Crystal & Method & Remark & Defect segregation energy, E_seg, from the TaN bulk to the boundary (negative for attraction) [eV] \\
\hline
diffusion of the pair of substitutional C and a vacancy on N sites along the (10-12) twin boundary in WC-type TaN & r2SCAN & not checked against measurements & -1.64 \\